Calculated properties

Calculations on amorphous Sb52Ge18Te20Se10 with r2SCAN with HSE06's shift (remark: a learned potential made the glass; this method failed a lab check: Tauc gap, between like materials) yield a calculated Tauc gap of 0.401 eV.
With r2SCAN with HSE06's shift, we obtain for amorphous As36Te64 (remark: a learned potential made the glass; this method failed a lab check: Tauc gap, between like materials) a calculated Tauc gap of 0.665 eV.
With r2SCAN with HSE06's shift, we obtain for amorphous Ge39Sb23S38 (remark: a learned potential made the glass; this method failed a lab check: Tauc gap, between like materials) a calculated Tauc gap of 0.682 eV.
Calculations on amorphous 84.2SnO2–6In2O3–3.3Ga2O3–6.6ZnO (mol%) with r2SCAN with HSE06's shift (remark: a learned potential made the glass) yield a calculated Tauc gap of 2.257 eV and a refractive index at 633 nm of 2.067.